Simulation summary

At the DD-PBE0 level, nitrogen substituting for oxygen in amorphous InGaZnO4 with a low density of 5.53 g/cm³ (parent site O, CN = 4: Zn 1.98 Å, In 2.15 Å, In 2.40 Å, In 2.40 Å, Fermi level: CBM, references: ½N2, ½O2) (remark: a learned potential made the glass; not checked against measurements, and a related check on crystals missed; a single hole may be bound too weakly; one site in one model) shows a formation energy of the defect in the 0 charge state of 4.62 eV.

According to r2SCAN+rVV10//rev-vdW-DF2, AlH(hfac) adsorbed on Al-terminated θ-CuAl2(001) (hfac: hexafluoroacetylacetonate) (remark: the same calculation in rev-vdW-DF2 missed its lab check) has an energy of formation from Al(s), H2O(g), CH4(g), HF(g) and H2(g) of 6.74 eV.

At the optB88-vdW//rev-vdW-DF2 level, CoCp adsorbed on Si-terminated CoSi2(111) precovered with 16.1 Si per nm² (1.12 nm² cell) (remark: the same calculation in rev-vdW-DF2 missed its lab check on clean surfaces) shows a reaction energy of formation from solid cobalt, gaseous CH4 and gaseous H2 of 4.49 eV and a coverage-induced change in adsorption energy from the clean surface (positive if weaker) of 0.33 eV.

At the rev-vdW-DF2 level, COOH adsorbed on O-precovered Ru(0001) with 11.8 O atoms per nm² (slab area 1.02 × 10⁻¹⁴ cm² per cell) (remark: this method missed its lab check on clean surfaces) shows a reaction energy to form it from the gases H2O, CH4 and H2 of 1.82 eV and a coverage-induced change in adsorption energy from the clean surface (positive if weaker) of 0.81 eV.